With transition-state theory on rev-vdW-DF2//r2SCAN+rVV10, we obtain for the reaction Ga-O-H* + ZrCl4 → Ga-O-ZrCl3* + HCl (next cycle's ligand exchange; following O-H* + GaMe3 → O-GaMe2* + CH4 and then O-GaMe2* + H2O → O-GaMe(OH)* + CH4 and then O-GaMe(OH)* + H2O → O-Ga(OH)2* + CH4; the grafted Ga is bonded to one O and one OH of the surface) on α-cristobalite SiO2(101) with 4.9 single silanols per nm² (1.63 nm² cell) (remark: r2SCAN+rVV10 missed its lab check on barriers; the products lie above the transition state; the starting surface has a lower form) a log10 of the rate constant of crossing the barrier in s⁻¹ (from the adsorbed state, 100 °C) of 2.1, a log10 of the rate constant of crossing the barrier in s⁻¹ (from the adsorbed state, 200 °C) of 4.4, a log10 of the rate constant of crossing the barrier in s⁻¹ (from the adsorbed state, 300 °C) of 6.0 and a log10 of the rate constant of crossing the barrier in s⁻¹ (from the adsorbed state, 400 °C) of 7.1.